Computed values

A recoiling O atom in SiO2 (α-quartz structure, bonded to 2 Si, 180-atom cell at 0 K, kicked along [0.1 0.09 -0.19 1], 54° from pointing at a bonded neighbour, on a line that passes 1.3 Å from the Si atom 1.0 Å ahead) was studied in r2SCAN molecular dynamics, where its farthest excursion of the struck atom (after a recoil of 11.9 eV) equals 1.73 Å, its farthest excursion of the struck atom (after a recoil of 14.3 eV) equals 2.13 Å, its farthest excursion of the struck atom (after a recoil of 15.7 eV) equals 3.49 Å and its farthest excursion of the struck atom (after a recoil of 17.2 eV) equals 3.44 Å.
Ba [Fm-3m] (r2SCAN structure) was studied in PBEsol + Boltzmann transport with a constant relaxation time (remark: the same calculation in r2SCAN missed its lab check on Hall coefficients for a constant mean free path; the lattice has imaginary phonons at 295 K in one or more functionals), where its ordinary weak-field Hall coefficient at 295 K (negative if electron-like) equals 26.8 ×10⁻¹⁰ m³/C.
A surface Ru atom (bonded to 9 Ru, and to I and Hf of the adsorbate; 0.1 Å above the adsorbate-free surface's top heavy atom; one of 2 alike) beside intact adsorbed HfI4 on bare (0001)-oriented ruthenium surface (at a coverage of 0.99/nm²) was studied in RPBE ΔSCF on r2SCAN+rVV10 geometries (remark: its lab check passed, but had no case like this; partly dissociated, with a bond stretched by over 18%), where its core-level Ru 3d5/2 binding energy (from the Fermi level, calibrated to one measured line) equals 279.65 eV and its core-level Ru 3d5/2 binding-energy shift (relative to the substrate's own line) equals -0.35 eV.
Within r²SCAN, Co at the Σ5 (310)[001] symmetric tilt grain boundary in fcc Rh (substituting for Rh 1.8 Å from the boundary plane, one solute atom per 0.91 nm²) (remark: this method missed its lab check) is found to have a segregation energy from a substitutional site in bulk Rh (negative if bound) of -0.13 eV.
the reaction Zn(iPr-amd)(C2H5)* → Zn(C2H5)* + iPr-amd* on Co(0001) (iPr-amd: N,N'-diisopropylacetamidinate) was studied in optB88-vdW//rev-vdW-DF2 (remark: the same calculation in rev-vdW-DF2 missed its lab check), where its activation barrier from the adsorbed reactant equals 0.16 eV and its energy of the transition state relative to the gas-phase reactant equals -2.22 eV.
Within HSE06, O interstitial in 4:1:1 (In:Ga:Zn) amorphous In-Ga-Zn oxide (at a site where it relaxes in charge state 0 to a peroxide ion, with O–In bonds of 2.10 and 2.37 Å on one O and 2.23 and 2.28 Å on the other) (remark: a learned potential made the glass; not checked against measurements, and a related check on crystals missed; a single hole may be bound too weakly; one site in one model; a lower form of another sort isn't counted) is found to have a transition level below conduction band (0/-1) of 0.37 eV, a transition level below conduction band (-1/-2) of 1.48 eV, a transition level above valence band (0/-1) of 1.93 eV and a transition level above valence band (-1/-2) of 0.82 eV.
Within DD-PBE0, O at an interstitial site in a-InGaZnO<sub>4</sub> (at a site where it rests at charge 0 as a peroxide ion, with O bonded to Zn at 1.97 Å, Zn at 2.02 Å, In at 2.52 Å, and O bonded to Ga at 1.92 Å, In at 2.23 Å, Fermi level at the conduction band minimum, against ½O2) (remark: a learned potential made the glass; not checked against measurements, and a related check on crystals missed; one site in one model) is found to have a formation energy (charge 0) of 0.92 eV and a formation energy (charge -2) of -1.51 eV.
The reaction O-H* + Hf(NMe2)4 → O-Hf(NMe2)3* + HNMe2 (Hf(NMe2)4 = tetrakis(dimethylamido)hafnium) at a full inhibitor layer of ethanol (bound by EtOH + OH* → C2H5O* + H2O; 5.4 per nm²) on a-Al<sub>2</sub>O<sub>3</sub> slab with 7.2 surface OH per nm² (at a gas pressure of 10 Pa, in a 1.11 nm² simulation cell) was studied in transition-state theory on ωB97M-V//r2SCAN+rVV10 (remark: not checked against measurements; a surface atom is drawn up, over an unknown barrier; from a constrained structure, not a true saddle; one patch of a glass that a learned potential made; the slab has a lower form; the top may be a constrained point on the way into the layer; with estimated vibrations), where its log10 of the rate constant of the reaction from the adsorbed state in s⁻¹ (250 °C) equals -2.2.
AlMe3 adsorbed on fluorinated anatase TiO2(101), with 5.2 terminal F and 5.2 bridging F per nm² (molecularly adsorbed at 0.86 per nm²) was studied in rev-vdW-DF2//r2SCAN+rVV10 (remark: not checked against measurements; the gap nearly closes, so it's sensitive to the cell and method; counts from the monomer, though the vapour can be largely dimers; at best metastable, as a reacted form is lower in r2SCAN+rVV10), where its adsorption energy (negative if bound) equals -0.71 eV.
The point defect P<sub>i</sub> in alpha-beryllium monoxide (lowest-energy state along the hop path) was studied in PBEsol (remark: a rival form or path lies close; not checked against measurements), where its lowest principal value of the elastic dipole (positive if it expands the crystal) (charge -1, Fermi level at the valence band top) equals 22.5 eV, its middle principal value of the elastic dipole (positive if it expands the crystal) (charge -1, Fermi level at the valence band top) equals 38.5 eV and its highest principal value of the elastic dipole (positive if it expands the crystal) (charge -1, Fermi level at the valence band top) equals 39.0 eV.
Within transition-state theory on r2SCAN+rVV10, the reaction HfCp2Me2 → Hf(C5H5)2Me* + Me* (HfCp2Me2 = bis(cyclopentadienyl)dimethylhafnium) at a full inhibitor layer of pyridine (bound by pyridine → C5H4N* + ½ H2; 4.7 per nm²) on W (110), bare (at a gas pressure of 10 Pa, in a 1.48 nm² simulation cell) (remark: not checked against measurements; a higher saddle may lie on the way; the reference layer relaxed to a lower form; with estimated vibrations) is found to have a Arrhenius activation energy of the reaction from the adsorbed state (250 °C) of 3.16 eV, a log10 of the prefactor of the reaction from the adsorbed state in s⁻¹ (250 °C) of 10.0, a log10 of the rate constant of the reaction from the adsorbed state in s⁻¹ (250 °C) of -20.4, a log10 of the reverse rate constant in s⁻¹ (250 °C) of -7.1 and a log10 of the reaction probability per collision (250 °C) of -32.7.
Within rev-vdW-DF2//r2SCAN+rVV10, the reaction O-H* + HfCp2Me2 → O-Hf(C5H5)Me2* + CpH (HfCp2Me2 = bis(cyclopentadienyl)dimethylhafnium) on TiN(111) ending in a complete oxygen layer at the would-be nitrogen sites, with every third O atom bonded to H (lateral cell area: 0.93 nm²) (remark: not checked against measurements) is found to have a reaction energy (from the separated reactants to the adsorbed products) of -1.28 eV, a reaction energy (from the separated reactants to the separated products) of -0.67 eV and a desorption energy of the gaseous product of 0.61 eV.
Within r2SCAN+rVV10, substitutional H on the S site in freestanding 2H-WS<sub>2</sub> monolayer (remark: a lower bound, as the guest's own compounds aren't counted; not checked against measurements) is found to have a formation energy when neutral (W-rich, with H from H2 gas) of 1.65 eV and a formation energy when neutral (S-rich, with H from H2 gas) of 2.92 eV.
Within r²SCAN, the point defect F<sub>i</sub> in wurtzite zinc monoxide [P6<sub>3</sub>mc] (q = -1) is found to have a distance from F to Zn (the 3 nearest Zn) of 2.03 Å, a stretching force constant between F and Zn (the 3 nearest Zn) of 4.6 eV/Å², a distance from F to O (the 3 nearest O) of 2.38 Å, a stretching force constant between F and O (the 3 nearest O) of 5.4 eV/Å², a distance from F to Zn (the 4th to 6th nearest Zn) of 2.49 Å and a stretching force constant between F and Zn (the 4th to 6th nearest Zn) of -0.2 eV/Å².
oxygen vacancy near the a-HfO<sub>2</sub>/a-InGaZnO<sub>4</sub> interface (mixed Ga/In/Zn coordination (1/2/1), 6.4 Å inside a-InGaZnO<sub>4</sub> from interface 1) was studied in HSE06 (remark: one site in one model; one charge is only metastable; the defect moves or rebonds away from this site; not converged with the cell's size; a lower structure may be missing; this method missed its lab check), where its transition level above valence band of amorphous InGaZnO4 (+2/+1) equals 4.54 eV, its transition level below conduction band of amorphous InGaZnO4 (+2/+1) equals -1.91 eV, its transition level above valence band of amorphous HfO2 (+2/+1) equals 4.30 eV and its transition level below conduction band of amorphous HfO2 (+2/+1) equals 1.25 eV.
Within ωB97M-V//r2SCAN+rVV10, Ta(NtBu)(NEt2)3 adsorbed on fluorinated monoclinic ZrO2(-111), with 18.0 F per nm² (molecularly adsorbed at 0.56 per nm²) (remark: not checked against measurements; the surface is metastable, as it has a lower form; a bond of the surface opens) is found to have an adsorption energy (negative if bound) of -1.71 eV.
An O atom (bonded to 1 In and 2 Ga; 3.03 Å from the defect) at an O vacancy holding two H (charge +2; as one H on metal and a hydroxyl; the missing O was bonded to 1 In and 2 Ga; nearest metals Ga at 1.6 Å, In at 2.1 Å, Ga at 2.7 Å, Ga at 3.0 Å and In at 3.2 Å) in a-InGaO (In:Ga = 1:1) was studied in HSE06 on r2SCAN geometries (remark: such values missed their lab check; a learned potential made the glass; the sign means little, as η is near 1), where its quadrupole coupling C_Q of ¹⁷O equals 3.52 MHz.
Within r2SCAN+rVV10//rev-vdW-DF2, SiH<sub>2</sub>* dissociation to SiH* + H* at the (111) surface of iridium (remark: not checked against measurements) is found to have a reaction energy (each species adsorbed separately) of -1.06 eV.
a two-atom system of uncharged Rb and Bi in free space (lowest-energy state found, classical scattering from the repulsive branch, as a function of c.m. collision energy) was studied in scalar-relativistic ωB97M-V (remark: not checked against measurements), where its momentum-transfer cross section (at 100 eV) equals 5.89 Å², its momentum-transfer cross section (at 300 eV) equals 3.66 Å², its momentum-transfer cross section (at 1000 eV) equals 2.05 Å² and its momentum-transfer cross section (at 3000 eV) equals 1.11 Å².
Within transition-state theory on HSE06-D3(BJ)//r2SCAN+rVV10, the reaction O-H* + Hf(MeCp)2Me(OMe) → O-Hf(MeCp)2Me* + MeOH (Hf(MeCp)2Me(OMe) = methoxo(methyl)bis(methylcyclopentadienyl)hafnium) at a full inhibitor layer of bis(dimethylamino)dimethylsilane (bound by SiMe2(NMe2)2 + H* → SiC4H12N* + C2H7N; 1.7 per nm²), less one molecule per cell, on a-HfO<sub>2</sub> slab with 6.7 surface OH per nm² (at a gas pressure of 10 Pa, in a 1.19 nm² simulation cell) (remark: not checked against measurements; a spectator ligand has slipped on or left its metal; one patch of a glass that a learned potential made; with estimated vibrations) is found to have a log10 of the net rate per site in s⁻¹, ignoring competing reactions (150 °C) of -3.0, a log10 of the net rate per site in s⁻¹, ignoring competing reactions (250 °C) of -0.7 and a log10 of the net rate per site in s⁻¹, ignoring competing reactions (350 °C) of -1.0.
Within CCSD(T)//ωB97X-D3(BJ), the gas-phase ion-pair formation e⁻ + GaH(NEtMe) → Ga(NEtMe)⁺ + H⁻ + e⁻ (remark: not checked against measurements) is found to have a thermochemical threshold energy at 0 K of 8.02 eV.
La-doped Pca21 Hf<sub>0.5</sub>Zr<sub>0.5</sub>O<sub>2</sub> (La_Hf + V_O pair at a head-to-tail 90° DW, wall plane (011)) (a twin that exchanges b and c, by the operation (a,c,b), cations ordered in planes that alternate along a, charge +1, defect at (0, 0, 0) and (0.25, -0.25, -0.25) of the non-polar parent's cell, 3-fold O site, one defect per 75 Å² of wall) was studied in r2SCAN+rVV10 (remark: not checked against measurements; the periodic cell distorts the wall's potential step; the wall slides freely from some places; uncorrected for its images' field, which can attract the wall), where its binding energy to the wall (positive if they attract) equals 0.612 eV.
Within PBE0-D3(BJ)//ωB97X-D3(BJ), electron-impact dissociative attachment of CH<sub>2</sub>(SiCl<sub>3</sub>)<sub>2</sub> gas forming SiCl<sub>3</sub>CH<sub>2</sub>SiCl<sub>2</sub> and Cl⁻ (parent molecule: bis(trichlorosilyl)methane) (remark: not checked against measurements) is found to have a thermochemical threshold energy at 0 K of 1.13 eV.
Within HSE06, the (Ga<sub>Si</sub>–In<sub>Si</sub>) defect complex in diamond cubic elemental silicon (charge -1, spin 1/2, about C3v symmetry, nucleus: In with 3 Si at 2.52 Å and 1 Ga at 2.68 Å, part of the defect, 2.68 Å from the atom with the most spin) (remark: the isotropic part lacks core polarization) is found to have an isotropic ¹¹⁵In hyperfine coupling a of 110 MHz and an axial ¹¹⁵In hyperfine coupling b (A∥ = a + 2b) of 132 MHz.